First-principles data

Crystal  Space group  Case  Functional  Remark  Result
Pd$_4$Au$_4$Ag  I4/mmm, No. 139  -  r2SCAN+SOC  -  density of electronic states g(E) within roughly 0.2 eV on either side of the Fermi level 0.526 states/eV per atom
Ti$_3$FeRh$_2$  P4/mmm, No. 123  (110)-oriented surface, 4.1 Å film  r2SCAN+rVV10  doubtful  density of electronic states g(E) within roughly 0.2 eV on either side of the Fermi level 0.744 states/eV per atom
MoPd$_2$Au$_2$  P-3m1, No. 164  (10-10)-oriented surface, 7.2 Å film  HSE06 hybrid DFT  -  density of electronic states g(E) within roughly 0.2 eV on either side of the Fermi level 0.491 states/eV per atom
YPd$_2$Sn  -  (110)-oriented film, about 7 Å thick  r2SCAN meta-GGA  -  density of electronic states g(E) within roughly 0.2 eV on either side of the Fermi level 0.383 states/eV per atom
La$_3$Pd$_2$Ag  R-3c, No. 167  (11-20)-oriented surface, 7.7 Å film  vdW-DF2  doubtful: the cells may differ in a second way, such as a distortion that only some of them made, so their differences needn't come from the stated change  density of electronic states g(E) within roughly 0.2 eV on either side of the Fermi level 1.125 states/eV per atom
U$_2$Co$_2$Sn  P4/mbm, No. 127  (100)-oriented surface, 7.2 Å film  r2SCAN meta-GGA  doubtful  density of electronic states g(E) within roughly 0.2 eV on either side of the Fermi level 0.898 states/eV per atom; electron spin polarization in an energy window around E$_F$ 47.90 %; maximum local spin moment 2.665 μ_B
MnCo$_4$Al$_5$  P4/mmm, No. 123  (110)-oriented surface, 6.0 Å film  HISS  -  density of electronic states g(E) within roughly 0.2 eV on either side of the Fermi level 0.270 states/eV per atom; electron spin polarization in an energy window around E$_F$ 8.26 %; maximum local spin moment 4.028 μ_B
Pd4Cu3In2  C2/m  (100) surface, 8.0 Å film  DFT (PBEsol)  -  density of electronic states g(E) within roughly 0.2 eV on either side of the Fermi level 0.461 states/eV per atom